Computed values

crystal & case & theory & result \\
\hline
precomplex for the vapor-phase conversion of MoCl5 and SiH(OSiH3)3 into Mo(Si(OSiH3)3)Cl4 and HCl & doublet; second reactant: a molecular model of a hydride; surface modeled: silica & ωB97X-D3(BJ) & length of the Mo–Cl bond that is cleaved in the reaction 2.25 Å; MBO(Mo–Cl) for the bond broken during the reaction 1.18; length of the H–Si bond that is cleaved in the reaction 1.46 Å; MBO(H–Si) for the bond broken during the reaction 0.99; r(Mo–Si) for the bond made in the reaction 3.45 Å; Mayer bond order of the new Mo–Si bond made by the reaction 0.00 \\
the transition state of the gas-phase reaction MoO2Cl2 + C6H5OH → MoO2(OC6H5)Cl + HCl & singlet path; second reactant: a molecular model of a phenolic hydroxyl; surface modeled: an oxidised carbon mask, or a resist & ωB97X-D3(BJ) & bond-breaking Mo···Cl distance 2.72 Å; MBO of the breaking Mo–Cl bond 0.46; bond-breaking H···O distance 1.29 Å; MBO of the breaking H–O bond 0.31; Mo···O separation in the nascent bond 2.00 Å; Mayer's bond order for the nascent molybdenum-oxygen bond 0.57 \\
gaseous MoCl2(NH2)3 & - & PBE0-D3(BJ) & Mo-L bond length (L bound through Cl) 2.335 Å; shortest Mo-N distance, centre to ligand 1.885 Å; max. Mo-N bond length (central atom to ligand) 1.927 Å; q(Mo) of the central atom, IAO 1.44 e; q_Bader(Mo), central atom 2.25 e \\
entrance-channel complex of the gas-phase MoCl5 + HOSiH2OSiH2OH → Mo(OSiH2OSiH2OH)Cl4 + HCl reaction & doublet; second reactant: a molecular model of a pair of neighbouring silanols; surface modeled: silica & ωB97X-D3(BJ) & length of the Mo–Cl bond that is cleaved in the reaction 2.29 Å; MBO(Mo–Cl) for the bond broken during the reaction 1.07; length of the H–O bond that is cleaved in the reaction 0.98 Å; MBO(H–O) for the bond broken during the reaction 0.86; r(Mo–O) for the bond made in the reaction 2.21 Å; Mayer bond order of the new Mo–O bond made by the reaction 0.32 \\
transition state of the gas-phase protolysis MoOCl4 + (CH3)2NNH2 → MoO(CH3N(CH3)NH)Cl3 + HCl & along the singlet reaction coordinate & ωB97X-D3(BJ) & bond-breaking Mo···Cl distance 2.81 Å; MBO of the breaking Mo–Cl bond 0.44; bond-breaking H···N distance 1.32 Å; MBO of the breaking H–N bond 0.33; Mo···N separation in the nascent bond 2.07 Å; Mayer's bond order for the nascent molybdenum-nitrogen bond 1.25 \\
precomplex for the vapor-phase addition of MoCl5 to cyclic OSiH2OSiH2OSiH2OSiH2 forming Mo(OSiH2OSiH2OSiH2OSiH2Cl)Cl4 & doublet; second reactant: a molecular model of a siloxane ring of four Si; surface modeled: silica & ωB97X-D3(BJ) & length of the Mo–Cl bond that is cleaved in the reaction 2.31 Å; MBO(Mo–Cl) for the bond broken during the reaction 1.07; length of the Si–O bond that is cleaved in the reaction 1.70 Å; MBO(Si–O) for the bond broken during the reaction 0.85; r(Mo–O) for the bond made in the reaction 2.28 Å; Mayer bond order of the new Mo–O bond made by the reaction 0.23 \\
the transition state of the gas-phase silylation MoCl4 + SiH4 → Mo(SiH3)Cl3 + HCl & triplet path & ωB97X-D3(BJ) & bond-breaking Mo···Cl distance 2.50 Å; MBO of the breaking Mo–Cl bond 0.68; bond-breaking H···Si distance 1.84 Å; MBO of the breaking H–Si bond 0.27; Mo···Si separation in the nascent bond 2.63 Å; Mayer's bond order for the nascent molybdenum-silicon bond 0.72 \\
transition state of the gas-phase reaction MoOCl4 + B(OH)(OSiH3)2 → MoO(OB(OSiH3)2)Cl3 + HCl & singlet path; second reactant: a molecular model of boron's hydroxyl; surface modeled: silica & ωB97X-D3(BJ) & bond-breaking Mo···Cl distance 2.80 Å; MBO of the breaking Mo–Cl bond 0.48; bond-breaking H···O distance 1.25 Å; MBO of the breaking H–O bond 0.33; Mo···O separation in the nascent bond 2.04 Å; Mayer's bond order for the nascent molybdenum-oxygen bond 0.55 \\